First-principles data

DFT (PBEsol) run on tetragonal barium yttrium tantalate [#87], temperature: 300 finished: lattice thermal conductivity along the most conductive direction at 300 K from the Boltzmann transport equation with PBEsol = 1.50 W m⁻¹ K⁻¹, κ_l,avg (300 K, isotopically pure, BTE, PBEsol) = 1.41 W m⁻¹ K⁻¹, four-phonon scattering fraction for heat-carrying phonons at 300 K (BTE, PBEsol) = 23 %, thermal-conductivity-weighted median phonon mean free path Λ_50 at 300 K (Boltzmann transport, PBEsol) = 1.1 nm
DFT (PBEsol) run on orthorhombic GaScSeS2 [#31], temperature: 300 finished: lattice thermal conductivity along the most conductive direction at 300 K from the Boltzmann transport equation with PBEsol = 9.34 W m⁻¹ K⁻¹, κ_L along the lowest-κ_L direction (PBEsol, 300 K) = 2.53 W m⁻¹ K⁻¹, PBEsol ratio of κ_ph along the most conductive direction to κ_ph along the least conductive at 300 K = 3.7, κ_l,avg (300 K, isotopically pure, BTE, PBEsol) = 5.73 W m⁻¹ K⁻¹, phonon ⟨Γ/ω⟩ at 300 K (PBEsol, BTE) = 1.3 %, thermal-conductivity-weighted median phonon mean free path Λ_50 at 300 K (Boltzmann transport, PBEsol) = 34.5 nm
DFT (PBEsol) run on orthorhombic calcium hafnate [#63], temperature: 300 finished: lattice thermal conductivity along the most conductive direction at 300 K from the Boltzmann transport equation with PBEsol = 12.20 W m⁻¹ K⁻¹, κ_L along the lowest-κ_L direction (PBEsol, 300 K) = 3.85 W m⁻¹ K⁻¹, PBEsol ratio of κ_ph along the most conductive direction to κ_ph along the least conductive at 300 K = 3.2, κ_l,avg (300 K, isotopically pure, BTE, PBEsol) = 7.60 W m⁻¹ K⁻¹, phonon ⟨Γ/ω⟩ at 300 K (PBEsol, BTE) = 2.6 %, thermal-conductivity-weighted median phonon mean free path Λ_50 at 300 K (Boltzmann transport, PBEsol) = 16.9 nm
DFT (PBEsol) run on tetragonal sodium magnesium phosphide NaMgP [#129], temperature: 300 finished: lattice thermal conductivity along the most conductive direction at 300 K from the Boltzmann transport equation with PBEsol = 2.58 W m⁻¹ K⁻¹, smallest eigenvalue of κ_lat (PBEsol, phonon BTE, T = 300 K) = 1.65 W m⁻¹ K⁻¹, max/min anisotropy ratio of κ_lat at 300 K from Boltzmann transport calculations using the PBEsol functional = 1.57, κ_l,avg (300 K, isotopically pure, BTE, PBEsol) = 2.29 W m⁻¹ K⁻¹, phonon ⟨Γ/ω⟩ at 300 K (PBEsol, BTE) = 5.6 %, thermal-conductivity-weighted median phonon mean free path Λ_50 at 300 K (Boltzmann transport, PBEsol) = 4.7 nm
DFT (PBEsol) run on tetragonal cerium thorium oxide CeThO4 [#123], temperature: 300 finished: lattice thermal conductivity along the most conductive direction at 300 K from the Boltzmann transport equation with PBEsol = 12.48 W m⁻¹ K⁻¹, smallest eigenvalue of κ_lat (PBEsol, phonon BTE, T = 300 K) = 9.97 W m⁻¹ K⁻¹, max/min anisotropy ratio of κ_lat at 300 K from Boltzmann transport calculations using the PBEsol functional = 1.25, κ_l,avg (300 K, isotopically pure, BTE, PBEsol) = 11.66 W m⁻¹ K⁻¹, phonon ⟨Γ/ω⟩ at 300 K (PBEsol, BTE) = 2.1 %, interband tunnelling share of κ_lat at 300 K (Boltzmann equation, PBEsol functional) = 3 %
DFT (PBEsol) run on orthorhombic lanthanum aluminate [#74], temperature: 300 finished: lattice thermal conductivity along the most conductive direction at 300 K from the Boltzmann transport equation with PBEsol = 9.56 W m⁻¹ K⁻¹, smallest eigenvalue of κ_lat (PBEsol, phonon BTE, T = 300 K) = 8.19 W m⁻¹ K⁻¹, max/min anisotropy ratio of κ_lat at 300 K from Boltzmann transport calculations using the PBEsol functional = 1.17, κ_l,avg (300 K, isotopically pure, BTE, PBEsol) = 9.08 W m⁻¹ K⁻¹, phonon ⟨Γ/ω⟩ at 300 K (PBEsol, BTE) = 2.3 %, interband tunnelling share of κ_lat at 300 K (Boltzmann equation, PBEsol functional) = 8 %
DFT (PBEsol) run on sulvanite Cu3NbSe4 [P-43m], temperature: 300 finished: lattice thermal conductivity along the most conductive direction at 300 K from the Boltzmann transport equation with PBEsol = 6.01 W m⁻¹ K⁻¹, smallest eigenvalue of κ_lat (PBEsol, phonon BTE, T = 300 K) = 6.01 W m⁻¹ K⁻¹, max/min anisotropy ratio of κ_lat at 300 K from Boltzmann transport calculations using the PBEsol functional = 1.00, κ_l,avg (300 K, isotopically pure, BTE, PBEsol) = 6.11 W m⁻¹ K⁻¹, phonon ⟨Γ/ω⟩ at 300 K (PBEsol, BTE) = 1.3 %, thermal-conductivity-weighted median phonon mean free path Λ_50 at 300 K (Boltzmann transport, PBEsol) = 85.1 nm